Calculations on CaMgAsBr in Pmm2 with r2SCANh yield a calculated smallest direct gap of 2.175 eV.